Calculated properties

- FePd2PtNi4 [P2/m]: r²SCAN calculated band gap 0.00 eV
- Ni$_{7}$Ge [#187]: HSE06 calculated band gap 0.00 eV
- Ti2V3Fe [R-3m]: optB88-vdW calculated band gap 0.00 eV
- β-Y$_{2}$NCl$_{3}$, under uniaxial strain of -1.2% in the [010] direction: HSE06 calculated band gap 3.11 eV